First-principles data

Compound, Case, Method, Remark, Isotropic hyperfine coupling constant of ¹⁷⁷Hf [MHz], Dipolar ¹⁷⁷Hf hyperfine coupling constant T (A∥ = a_iso + 2T) [MHz]
baddeleyite-type HfO2, "Si-on-Hf substitution complexed with a Ti-on-Hf substitution, charge +1, spin 1/2, about C1 symmetry, nucleus: Hf with 7 O at 2.01 to 2.35 Å, 2.35 Å from the atom with the most spin", DD-PBE0 on HSE06 geometries, "a lower, rearranged state exists; the isotropic part lacks core polarization", -21.3, -0.93